DFT results

crystal, system, method, remark, a_iso(⁸⁷Sr) [MHz], dipolar hyperfine coupling constant T of ⁸⁷Sr (A∥ = a_iso + 2T) [MHz]
monoclinic HfO₂, "Sr-on-Hf substitution next to a Cu interstitial, charge 0, spin 1/2, about C1 symmetry, nucleus: Sr with 7 O at 2.27 to 2.48 Å, part of the defect, 3.04 Å from the atom with the most spin", r²SCAN on HSE06 geometries, the isotropic part lacks core polarization, 1.10, 0.03
antiferrodistortive TiSrO₃, "Ag-on-Ti substitution, charge -1, spin 1, about C1 symmetry, nucleus: Sr with 12 O at 2.60 to 2.98 Å, 3.37 Å from the atom with the most spin, mean of 4 alike", HSE, some of the distortion may be the host's own; the isotropic part lacks core polarization, 0.58, -0.02